Computed values

[harmonic transition-state theory on rev-vdW-DF2] NbCl5* → NbCl4* + Cl* elementary reaction on Si-terminated NbSi2 ((10-12) facet) with an Cl precoverage of 7.8 per nm², in-plane cell area 1.53 nm² (remark: this method missed its lab check on clean surfaces' barriers; the surface itself rearranges; the layer has a lower arrangement that the search missed; the saddle has no imaginary mode on a rigid slab; the layer rearranges into a higher form than its reference, and a lower one may exist; may be too fast, as any rise to the separated fragments isn't counted): log10 of the forward rate constant in s⁻¹ (200 °C) = -15.0, log10 of the forward rate constant in s⁻¹ (300 °C) = -10.7, log10 of the forward rate constant in s⁻¹ (400 °C) = -7.6